Computed values

Sr2GeO4 (strontium orthogermanate) (space group I4/mmm, tetragonal) / derived from HSE06, and from the study of self-trapping (r²SCAN, with the carrier's self-interaction removed), with any spin-orbit correction / theoretical bandgap with any SOC correction, minus the depth of the hole polaron level: 3.12 eV
strontium iron oxide Sr5Fe5O14 (space group C2/m, monoclinic) / r²SCAN / elastic shear modulus: 73 GPa / elastic modulus: 189 GPa
scandium germanide Sc5Ge2 (space group C2/c, monoclinic) / r²SCAN+rVV10 / elastic shear modulus: 44 GPa / elastic modulus: 111 GPa
Tl2BiSbTe4 (space group P2/m, monoclinic) / r²SCAN+rVV10 / incompressibility: 35 GPa
gadolinium bismuth oxide GdBiO3 (space group R-3, rhombohedral) / r²SCAN (remark: without LO-TO splitting) / top zone-centre optical mode: 567 cm-1
KSbSe2 (space group P-1, triclinic), (10-1) surface / r²SCAN+rVV10 / surface energy γ: 0.27 J m⁻²
uranium platinum germanide UPtGe (space group Pnma, orthorhombic) / r²SCAN / elastic shear modulus: 52 GPa / elastic modulus: 137 GPa
barium copper scandium telluride BaCuScTe3 (space group Cmcm, orthorhombic) / HSE06 / theoretical bandgap: 0.85 eV
InGeSe (space group R-3m, rhombohedral), scheme: MBD-FI, parts: layers / HSE06+TS (on r²SCAN+rVV10's structures) / HSE06+TS exfoliation energy: 18.8 meV/Å^2
TlAsSe3 (space group P2_1, monoclinic), (001) surface / the study of adsorption in HSE06+D4 (starting from r²SCAN+rVV10's structures) / HSE06-D4 E_ad of O: 1.50 eV / HSE06-D4 E_ad of S: 0.55 eV / HSE06+D4 adsorption energy difference (O minus S): 0.944 eV
Ca2SeS (space group R-3m) / HSE06 / theoretical bandgap: 3.05 eV
Fe-Al compound Fe2Al13 (space group P-1, triclinic) / r²SCAN / site magnetic moment (max.): 2.06 Bohr magnetons / saturation magnetization: 0.00 T / Fermi-level spin polarization magnitude: 0.00 % / energy change from FM to the most stable non-FM ordering: -20 meV per magnetic atom
Hf-Co-Au compound Hf3Co2Au3 (space group P-62m, hexagonal) / r²SCAN / incompressibility: 161 GPa
Sr3Al2O6 (space group R3c) / r²SCAN / incompressibility: 100 GPa
Ti2GeSi3 (space group Pmmn, orthorhombic), dilute Pt impurity / PBEsol / E_sol(Pt_Si): -1.26 eV / solution energy of Pt on the Si site at saturation: 0.27 eV / ΔV per Pt-for-Si substitution: 1.8 Å³
lanthanum indium hydride La2InH2 (space group I4/mmm, tetragonal) / r²SCAN / incompressibility: 54 GPa
NiB4 (space group R-3m), (10-17) surface, no spin / r²SCAN+rVV10 / surface energy γ: 2.54 J m⁻²
NaNd(SeO4)2 (space group P-1) / r²SCAN / incompressibility: 59 GPa
tantalum fluoride Ta54F (space group P-4m2, tetragonal), without spin polarization / r²SCAN / V/N: 17.9 Å³ per atom
L10 FeNi (space group P4/mmm) / r²SCAN, from the Fermi surface / average plasma frequency: 7.41 eV
Pb2B2O5 (space group P1) / HSE06 / theoretical direct gap E_g^dir: 3.91 eV / bandgap calculated with spin–orbit coupling (SOC): 3.63 eV
Mg-Pd-Cd compound Mg2PdCd2 (space group I4/mmm, tetragonal), neutral missing Cd atom (VCd) / r²SCAN / change in total supercell magnetisation on introducing a vacancy: 0.00 Bohr magnetons
CsCl-type SmZn / r²SCAN / incompressibility: 58 GPa
strontium magnesium arsenide SrMg2As2 (space group P-3m1, trigonal) / derived from a search for surface states (r²SCAN) / surface band gap as a percentage of the bulk gap at the semi-local level: 100 %
In4AsP3 (space group P-43m, cubic) / r²SCAN+rVV10 / incompressibility: 68 GPa
rutile tin dioxide, Sn-site Ga (GaSn) / r²SCAN, against HSE06's band edges / energy separation between the deepest defect level and the nearest band edge: 0.95 eV / dopant acceptor level above the VBM: 0.95 eV
CaB2C6 (space group Fmm2, orthorhombic), (010) surface / the study of adsorption in HSE06 (starting from r²SCAN's structures) / hydrogen adsorption energy calculated with the HSE06 hybrid functional: -0.22 eV
Y5Sb4Te (space group Immm, orthorhombic) / r²SCAN / elastic shear modulus: 41 GPa / elastic modulus: 101 GPa
Mg2GeSiN4 (space group Pmn2_1, orthorhombic) / r²SCAN / incompressibility: 174 GPa
indium aluminum nitride InAl3N4 (space group Cm, monoclinic), (11-1) surface / r²SCAN / surface energy γ: 1.95 J m⁻²
Zn5Se4S (space group R3m, rhombohedral) / HSE06 / ΔE_f: -0.89 eV per atom
Ag24CrSb7O32 (space group P1, triclinic) / r²SCAN / V/N: 13.8 Å³ per atom